DFT results

Q: What does r²SCAN ΔSCF give for the carbon–oxygen complex (C_Ge–Oᵢ) in diamond-cubic Ge (at the measured lattice, charge 0, atom: C with 4 Ge at 2.05 to 2.11 Å, part of the defect) (remark: such values missed their lab check; one k-point can split like atoms by about 0.3 eV)?
A: The C 1s core-level binding energy shift relative to substitutional C on the Ge site in charge state 0 is -0.22 eV, the initial-state contribution to the C 1s core-level shift relative to substitutional C on the Ge site in charge state 0 is -0.28 eV and the final-state relaxation contribution to the C 1s BE shift (reference: C on the Ge sublattice at charge 0) is 0.06 eV.

Task: estimate the RPBE ΔSCF on r²SCAN+rVV10 geometries result for a C atom (in CH3Al; bonded to 3 H and Al) of reacted AlHMe2 (split into CH4Al (on O and Ru) and CH3 (on Ru)) on Ru(0001) with a quarter monolayer of atomic oxygen adsorbed at hcp hollows in a (2×2) arrangement (surface concentration Γ = 0.99 nm⁻²) (remark: not checked against measurements; other products may be lower; the hole is probably overscreened in this small cell).
Answer: core-level C 1s binding-energy shift (relative to C bonded to 3 H and Al in gaseous AlHMe2, after adding the adsorbate-free surface's work function) -0.77 eV

Task: estimate the RPBE ΔSCF on r²SCAN+rVV10 geometries result for a C atom (bonded to 2 C and F, and to 2 Mo of the surface) of intact adsorbed hexafluorobutadiene on bare Mo(110) (coverage 0.89 per nm²) (remark: not checked against measurements; at best metastable, as a reacted form is lower).
Answer: core-level C 1s binding-energy shift (relative to C bonded to 2 C and F in gaseous C4F6, after adding the adsorbate-free surface's work function) -3.55 eV

Q: What does r²SCAN ΔSCF on r²SCAN+rVV10 geometries give for a C atom (bonded to 3 H and C; one of 2 alike) of intact adsorbed iPrOH on amorphous Al2O3 with 7.2 OH per nm² (coverage 0.90 per nm²) (remark: not checked against measurements; one small patch, and a learned potential made the glass; the surface is metastable, as it has a lower form)?
A: The core-level C 1s binding-energy shift (relative to C bonded to 3 H and C in gaseous iPrOH) is 0.14 eV, the initial-state part of the C 1s shift (relative to C bonded to 3 H and C in gaseous iPrOH) is 1.03 eV and the final-state (screening) part of the C 1s shift (relative to C bonded to 3 H and C in gaseous iPrOH) is -0.89 eV.

Task: estimate the PBEsol ΔSCF on r²SCAN+rVV10 geometries result for a C atom (bonded to H, 2 C and Hf; one of 5 alike) of intact adsorbed HfCp(NMe2)3 on a-InGaZnO₄ (6.9 OH/nm²) (surface concentration Γ = 0.86 nm⁻²) (remark: not checked against measurements; one small patch, and a learned potential made the glass; the surface is metastable, as it has a lower form).
Answer: C 1s ΔBE relative to C bound to H, 2 C and Hf in gaseous CpHf[N(CH3)2]3 -0.50 eV

Q: What does r²SCAN ΔSCF on r²SCAN+rVV10 geometries give for a C atom (bonded to 3 H and N; C-N 1.40 Å; one of 2 alike) of intact adsorbed SiMe2(NMe2)2 on Ir(111) with one fcc-bound O atom per four top-layer Ir atoms (2×2 periodicity) (surface concentration Γ = 0.98 nm⁻²) (remark: not checked against measurements)?
A: The C 1s CLS (reference: C bonded to 3 H and N in gaseous BDMADMS, adsorbate-free surface WF added) is -0.55 eV, the initial-state part of the C 1s shift (relative to C bonded to 3 H and N in gaseous SiMe2(NMe2)2, after adding the adsorbate-free surface's work function) is 2.47 eV and the final-state (screening) part of the C 1s shift (relative to C bonded to 3 H and N in gaseous SiMe2(NMe2)2, after adding the adsorbate-free surface's work function) is -3.02 eV.

Q: What does PBEsol ΔSCF on r²SCAN geometries give for sulfur incorporated on the silicon sublattice (S_Si) in 4H-SiC (4H polytype, charge 0, on the Si site with 4 C at 1.88 to 1.89 Å, atom: C with 3 Si at 1.77 to 1.78 Å, 2.5 Å from the defect) (remark: such values missed their lab check)?
A: The C 1s core-level shift relative to the same site in the perfect crystal is -1.84 eV and the C 1s core-level shift with respect to the site-averaged pristine bulk value is -1.87 eV.

Task: estimate the PBEsol ΔSCF on r²SCAN+rVV10 geometries result for a C atom (in CO; bonded to O, and to 3 W of the surface) of reacted Mo(CO)6 (split into C5MoO5 (on W) and CO (on W)) on pristine tungsten (110) substrate (surface concentration Γ = 0.88 nm⁻²) (remark: not checked against measurements; other products may be lower).
Answer: chemical shift ΔEb of the C 1s photoelectron line after adding the work function of the surface without adsorbates, taking C attached to O and Mo in gas-phase Mo hexacarbonyl as zero -3.10 eV

Task: estimate the HSE06 ΔSCF on r²SCAN+rVV10 geometries result for a C atom (in CH3; bonded to 3 H, and to Al of the surface) of reacted SiHMe3 (split into C2H7Si (on Al and N) and CH3 (on Al)) on clean (101̄0) surface of AlN (surface concentration Γ = 1.08 nm⁻²) (remark: not checked against measurements; other products may be lower).
Answer: core-level C 1s binding-energy shift (relative to C bonded to 3 H and Si in gaseous SiHMe3) -1.96 eV

Task: estimate the HSE06 ΔSCF result for a C atom (bonded to 1 H at 1.08 Å and 3 Si at 1.86 to 1.88 Å; bonded to the added H; 3.9 Å into the 4H-SiC from the interface at the Si face (0001) of 4H-SiC) (the higher in binding energy of 2 such) at a Si vacancy with added 4 H (charge 0; 3.2 Å into the 4H-SiC from the interface at the Si face (0001) of 4H-SiC) in a stack of SiO₂/4H-SiC (polar faces) (remark: atoms' shifts narrowly missed their lab check; one small model of the interface).
Answer: C 1s binding energy shift with respect to the same atom without the defect 0.04 eV

Task: estimate the PBEsol ΔSCF on r²SCAN+rVV10 geometries result for a C atom (in C2H6N; bonded to 3 H and N; C-N 1.46 Å; one of 2 alike) of reacted Sn(NMe2)4 (split into C4H12N2Sn (with no bond to the surface), C2H6N (on Si) and C3H9N (with CH3 from the slab, with no bond to the surface)) on α-cristobalite SiO₂(101) with OSiMe3 and OH coverages of 2.4 and 2.4 nm⁻² (surface concentration Γ = 0.61 nm⁻²) (remark: not checked against measurements; one of several forms of this termination; other products may be lower).
Answer: carbon 1s binding energy minus that of carbon bonded to 3 hydrogen atoms and one nitrogen atom in gaseous Sn(NMe2)4 -0.30 eV

Task: estimate the PBEsol ΔSCF on r²SCAN+rVV10 geometries result for a C atom (bonded to 2 O and C, and to Si of the surface) of intact adsorbed acetic acid on clean C54-TiSi₂(001) (surface concentration Γ = 0.64 nm⁻²) (remark: not checked against measurements; the thin slab distorts; the surface is metastable, as it has a lower form).
Answer: EB(C 1s) + Φ(adsorbate-free surface) − EB(C 1s, C bonded to 2 O and C in AcOH gas) -4.01 eV